tetragonal ordered ZnSe₀.₂₅S₀.₅Te₀.₂₅ in No. 82 | HISS | theoretical lowest direct bandgap: 2.989 eV